DFT results

rev-vdW-DF2 predicts that Rh(CF3C(O)CC(CF3)O)(CO)2(ads) on Rh(100) has a longest intra-adsorbate C-C bond length of 1.53 angstrom and a d_C–F of the adsorbed species of 1.35 angstrom.